Pb2P2S7 [C2], (0 0 1) facet, 14.6 Å film / HSE06@PBE / calculated electronic band gap: 2.56 eV
Na4TeSeO6 [P3] / PBEsol (remark: doubtful: the cell and its end members may not have kept one structure) / Na2TeO3–Na2SeO3 mixing energy (P321 endmembers as reference): 2.173 meV/atom
tetradymite (Bi2Te2S) [R-3m], sheet, 1 layer / r²SCAN+D3(BJ) / CBM effective mass: 0.11 m0
In6Te3Se2S [Cm], sheet, 2 layers / SevenNet-l3i5+D3(BJ) (machine-learned potential) / energy of cleavage: 0.41 J/m2